MgCu2In(10-10) surface [P63/mmc, #194], film thickness 11.3 Å; HSE06; computed bandgap energy 0.00 eV
HfTiSnS6 [P1]; rev-vdW-DF2; computed bandgap energy 0.43 eV
SrPdZnSn2, (100) film, about 9 Å thick (on the ordered crystal's own axes), with Au for the outermost Pd; HSE06; computed bandgap energy 0.00 eV
CdO [Fm-3m], (001) surface, 21.2 Å film; PBEsol+SOC; computed bandgap energy 0.00 eV; vs experimental value: bulk CdO (Fm-3m): optical gap = 2.5 eV
TaNi4Ga [C2/m], (010) surface, 15.5 Å film; HSE06; computed bandgap energy 0.00 eV
La3Rh2Ga3 [P-62m, #189]; HSE06; computed bandgap energy 0.00 eV
BaAgBiS3 [P21/m, #11]; PBEsol; computed bandgap energy 1.11 eV
Ti3CoZn2 [P4/mmm, #123]; r2SCAN; computed bandgap energy 0.00 eV
In2Al5GaTe4S4 [Cm, #8]; GW (G₀W₀@r²SCAN) (remark: doubtful); computed bandgap energy 0.72 eV
Ag3Al4(11-20) surface [R-3m, #166], film thickness 7.4 Å; r2SCAN; computed bandgap energy 0.00 eV
Ge4SeSTe2, 2D slab; HSE12; computed bandgap energy 1.07 eV
In2Te(0001) surface [P-3m1, #164], film thickness 16.6 Å; LDA; computed bandgap energy 0.00 eV
MgHfAs [Fmmm, #69]; HSE06; computed bandgap energy 0.00 eV
CaPd2Sn(100) surface [Pmmn, #59], film thickness 11.4 Å; r²SCAN-L; computed bandgap energy 0.00 eV
Na9Ag3Sb4O16 [P2]; GW (G₀W₀@r²SCAN); computed bandgap energy 2.47 eV
MgCN2 [R-3m]; evGW0@r²SCAN; computed bandgap energy 6.68 eV
Cu6InSn(11-20) surface [P-6m2, #187], film thickness 5.4 Å; HSE06; computed bandgap energy 0.00 eV
La6IrNi [P-1, #2]; HSE06; computed bandgap energy 0.00 eV
LaGa3Al(100) surface [I4mm, #107], film thickness 9.0 Å; HSEsol; computed bandgap energy 0.00 eV
Ba4Mo2SO7 [C2/m]; PBEsol; computed bandgap energy 0.00 eV
SrS3(100) surface [P-421m, #113], film thickness 6.7 Å; evGW0@PBEsol; computed bandgap energy 3.78 eV
Ni2Fe2Co2Pd [Pm]; PBEsol+DMFT; computed bandgap energy 0.00 eV
Na2Li2HfO4 [P-1, #2]; PBEsol (remark: doubtful: it relaxed to a cell whose proportions differ from the given one's by over 8%); computed bandgap energy 3.29 eV
TiCoP(001) surface [Pnma, #62], film thickness 13.5 Å; HSE06; computed bandgap energy 0.00 eV